Calculations on the reaction C(CH3)3* → H* + CH2C(CH3)2(g) (β-hydride elimination; the group's β H atom goes to the As atom that bore the alkyl) at the two atoms of one dimer (As-C(CH3)3 and bare As) on otherwise clean GaAs(001)-β2(2×4) (the dimer is a top one, 2.55 nm² cell) with r²SCAN+rVV10 (remark: not checked against measurements; other bonds change too; the surface rearranged as it relaxed) yield a reaction energy with products at infinite separation of 1.52 eV, a surface reaction energy excluding product desorption of 1.22 eV and a desorption energy of the gaseous product of 0.30 eV.